Formula & Theory & Remark & Reaction energy with each species adsorbed separately [eV] \\
\hline
decomposition of surface-bound COOH to surface-bound COH and oxygen adatom on Mo(111) & r2SCAN+rVV10//rev-vdW-DF2 & not checked against measurements & -0.70 \\